At the r²SCAN level, the (001) surface of Mo3Pt2N (P4132) (6.8 Å film) shows a calculated Eg of 0.00 eV.
According to r²SCAN, the (10-11) facet of rhombohedral IrRh2In4 (R-3m) (3.8 Å thick layer) has a DOS near EF (about ±0.2 eV) of 0.602 states/eV per atom.
At the r²SCAN level, a neutral iron monovacancy in tetragonal FeCoPt2 (I4/mmm) (32-atom supercell, referenced to the pure elements) shows a ΔEf of 2.19 eV.
According to r2SCAN-L, a tungsten-on-ruthenium substitution in tetragonal Ru2Al3 (I4/mmm) (1 in every 10 substituted) has a DOS near EF (about ±0.4 eV) of 0.308 states/eV per atom.
According to r2SCAN+D3(BJ), a neutral tellurium-on-sulfur antisite defect (site 6 of 6) in triclinic Hf3Zr2S6Te4 (P1) (supercell of 30 atoms) has an average nearest-neighbor outward relaxation at the defect site of 0.074 Å and a greatest distance moved by any host atom of 0.109 Å.
At the HSE level, triclinic In2HgTe2 (P-1) shows a DOS near EF (about ±0.4 eV) of 0.306 states/eV per atom.
At the GGA-PBEsol level, the (10-10) facet of trigonal Mo2Zn (P-3m1) (19.1 Å thick layer) shows a surface energy of 3.19 J/m².
According to LDA, monoclinic KAlSeS (C2) has a calculated Eg of 2.69 eV.
At the r²SCAN level, a neutral aluminum monovacancy in trigonal CoAl2F9 (P-3m1) (36-atom supercell, referenced to the pure elements) (remark: doubtful: the reference from which the result counts may be unsound) shows a ΔEf of 16.25 eV.
At the HSE level, tetragonal Sc2ZrCo3 (P4/mmm) shows a net spin moment of 0.22 Bohr magnetons per atom.
At the r²SCAN level, monoclinic SrPtAlGaSi (C2) shows an average volume per atom of 19.7 Å^3/atom.
At the r²SCAN level, a neutral germanium-on-scandium antisite defect (next to 3 As and 3 Te) in triclinic Sc6GeAs2Te3 (P-1) (supercell of 36 atoms) shows an average nearest-neighbor outward relaxation at the defect site of 0.012 Å and a greatest distance moved by any host atom of 0.067 Å.
According to rev-vdW-DF2, a neutral silicon monovacancy (next to 3 C) in monoclinic ordered Si2.5Sn1.5C (Cm) (30-atom supercell, referenced to the pure elements) (remark: doubtful: it includes the strain energy of another functional's geometry) has a ΔEf of 3.87 eV.
At the HSE12s level, the (110) facet of tetragonal WNi3Zn2 (P4/mmm) (5.6 Å thick layer) (remark: doubtful: it includes the strain energy of another functional's geometry) shows a surface energy of 2.19 J/m².
According to LDA, a sheet of monoclinic PbSnS2 (P21/c) (2L) has a CBM depth below vacuum of 3.48 eV.
According to r2SCAN+D3(BJ)-ATM, As substituting for S (site 1 of 7) in Mg2Zn6S7Se (Pm) (1 in 14) (remark: doubtful) has a calculated maximum gap around the Fermi energy of 1.654 eV.